compound & system & functional & remark & distance from Mg to its nearest atom [Å] \\
\hline
interstitial Mg in amorphous La₂Si₂O₇ & charge state q = +2, lowest-energy site per supercell, averaged over supercells & r2SCAN & this method missed its lab check; a learned potential made the glass & 1.97 \\